Calculated properties

Compound, Case, Theory, Remark, Result
amorphous InGaZnO4 (cooled at 3 K/ps), "O atom (bonded to 1 In and 3 Zn; 3.44 Å from the defect) at interstitial H (charge -1; as a hydroxyl; nearest metals Ga at 2.4 Å, In at 2.4 Å, Zn at 2.4 Å, In at 2.7 Å and Ga at 3.4 Å)", HSE06 on r2SCAN geometries, "such values missed their lab check; a learned potential made the glass; metals trap two of the electrons, and in HSE06 such forms are almost never as stable as charge +1; includes a lasting rearrangement of the glass", NQCC C_Q for ¹⁷O 2.46 MHz
"amorphous multicomponent oxide with In, Ga and Zn cations in a mole ratio of 1:2:1", "O atom (bonded to 2 In and 1 Ga; 3.96 Å from the defect) at an O vacancy holding one H (charge -1; as H on metal; the missing O was bonded to 2 In and 1 Ga; nearest metals Ga at 1.6 Å, In at 1.9 Å, In at 2.3 Å, In at 3.2 Å and Zn at 3.3 Å)", LAK on r2SCAN geometries, "such values missed their lab check; a learned potential made the glass; metals trap two of the electrons, and in HSE06 such forms are almost never as stable as charge +1", NQCC C_Q for ¹⁷O 5.26 MHz
amorphous GaZnO_x (Ga/Zn = 1/5), "O atom (bonded to 1 Ga and 2 Zn at 1.85 to 1.93 Å), sample 2, generated by quenching, no defect introduced", r²SCAN, such values missed their lab check; a learned potential made the glass, NQCC C_Q for ¹⁷O 3.53 MHz; asymmetry η_Q of the quadrupole coupling tensor 0.02
amorphous In-Ga oxide (In:Ga = 3:1), "O atom (bonded to 3 In and 1 Ga; to 2 In and 1 Ga without the defect; 2.75 Å from the defect) at interstitial H (charge -1; as H on metal; nearest metals In at 1.7 Å, Ga at 2.3 Å, In at 3.0 Å, Ga at 3.2 Å and Ga at 3.2 Å)", LAK on r2SCAN geometries, such values missed their lab check; a learned potential made the glass; the structure isn't a minimum in HSE06; usually not the lowest form at this charge; includes a lasting rearrangement of the glass, NQCC C_Q for ¹⁷O -3.12 MHz
amorphous In-Ga-Zn oxide (In:Ga:Zn = 4:1:1), "O atom (bonded to 2 In and 1 Ga; 2.79 Å from the defect) at an O vacancy (charge 0; the missing O was bonded to 2 In and 1 Ga; nearest metals In at 1.6 Å, In at 1.8 Å, Ga at 2.8 Å, In at 3.2 Å and In at 3.9 Å)", HSE06 on r2SCAN geometries, such values missed their lab check; a learned potential made the glass; includes a lasting rearrangement of the glass, NQCC C_Q for ¹⁷O -4.39 MHz
amorphous InGaO_x (In/Ga = 1/1), "O atom (bonded to 3 Ga; 3.58 Å from the defect) at interstitial H (charge +1; as a hydroxyl; nearest metals In at 2.7 Å, In at 2.7 Å, Ga at 2.8 Å, In at 2.8 Å and In at 2.9 Å)", r²SCAN, such values missed their lab check; a learned potential made the glass; includes a lasting rearrangement of the glass, NQCC C_Q for ¹⁷O 6.02 MHz; asymmetry η_Q of the quadrupole coupling tensor 0.58
amorphous-phase In2O3, "O atom (bonded to 4 In; 3.53 Å from the defect) at an O vacancy (charge 0; the missing O was bonded to 4 In; nearest metals In at 1.6 Å, In at 2.1 Å, In at 2.1 Å and In at 2.7 Å)", LAK on r2SCAN geometries, such values missed their lab check; a learned potential made the glass; it may ionize in a larger cell, NQCC C_Q for ¹⁷O -2.03 MHz
amorphous InZnO_x (In/Zn = 1/3), "O atom (bonded to 2 In and 1 Zn at 1.95 to 2.13 Å), sample 3, generated by quenching, no defect introduced", r²SCAN, such values missed their lab check; a learned potential made the glass, NQCC C_Q for ¹⁷O -3.36 MHz; asymmetry η_Q of the quadrupole coupling tensor 0.78
amorphous In-Ga-Zn oxide (In:Ga:Zn = 5:1:6), "O atom (bonded to 1 In and 3 Zn at 1.92 to 2.18 Å), defect-free, quenched sample 2", HSE06 on r2SCAN geometries, such values missed their lab check; a learned potential made the glass, NQCC C_Q for ¹⁷O -2.48 MHz
amorphous In-Zn oxide (In:Zn = 1:5), "O atom (bonded to 1 In and 3 Zn; 3.26 Å from the defect) at an O vacancy (charge +2; the missing O was bonded to 2 In and 2 Zn; nearest metals In at 1.8 Å, Zn at 2.2 Å, Zn at 2.5 Å, In at 2.9 Å and Zn at 3.2 Å)", LAK on r2SCAN geometries, such values missed their lab check; a learned potential made the glass, NQCC C_Q for ¹⁷O 3.46 MHz
amorphous In-Ga-Zn oxide (In:Ga:Zn = 1:3:6), "O atom (bonded to 1 Ga and 2 Zn; to 1 Ga and 3 Zn without the defect; 3.81 Å from the defect) at an O vacancy holding two H (charge 0; as two H on metals; the missing O was bonded to 1 In, 1 Ga and 2 Zn; nearest metals Ga at 1.8 Å, Zn at 1.8 Å, Zn at 2.5 Å, In at 2.9 Å and Zn at 3.5 Å)", r²SCAN, such values missed their lab check; a learned potential made the glass; includes a lasting rearrangement of the glass, NQCC C_Q for ¹⁷O 5.86 MHz; asymmetry η_Q of the quadrupole coupling tensor 0.46
amorphous In-Ga-Zn oxide (In:Ga:Zn = 2:1:1), "O atom (bonded to 2 In and 1 Ga; to 2 In, 1 Ga and 1 Zn without the defect; 3.11 Å from the defect) at an O vacancy holding one H (charge -1; as H on metal; the missing O was bonded to 2 Ga and 1 Zn; nearest metals Ga at 1.7 Å, Ga at 1.9 Å, Zn at 2.4 Å, Ga at 2.6 Å and Ga at 3.7 Å)", r²SCAN, "such values missed their lab check; a learned potential made the glass; the structure isn't a minimum in HSE06; metals trap two of the electrons, and in HSE06 such forms are almost never as stable as charge +1", NQCC C_Q for ¹⁷O 5.39 MHz; asymmetry η_Q of the quadrupole coupling tensor 0.50